formula & symmetry & case & functional & result \\
\hline
triclinic ordered In0.5Ga1.5O3 & P-1 & at 600 K & r2SCAN & lattice thermal conductivity 5.6 W/(m K); isotopically pure lattice thermal conductivity 5.6 W/(m K); lattice thermal conductivity in 100 nm grains 4.0 W/(m K); lattice thermal diffusivity 1.7 mm²/s; isochoric heat capacity 3.35 MJ/(m³ K); heat capacity weighted anharmonic linewidth percent of frequency 3.0 \\
RbCuCl3 & C2/c & at 300 K & r²SCAN+rVV10 & lattice thermal conductivity (a) 0.55 W/(m K); lattice thermal conductivity (b) 0.47 W/(m K); lattice thermal conductivity (c) 0.73 W/(m K) \\